Computed values

NiCu3Ag intermetallic (space group Cm, #8)
functional: DFT (r2SCAN)
mean separation ⟨d⟩ between copper and its 12 closest neighbors: 2.593 Å
mean separation ⟨d⟩ between silver and its 12 closest neighbors: 2.614 Å

Ti4CoCuAl4 intermetallic (space group Amm2, #38)
functional: DFT (r2SCAN)
mean separation ⟨d⟩ between copper and its 12 closest neighbors: 2.649 Å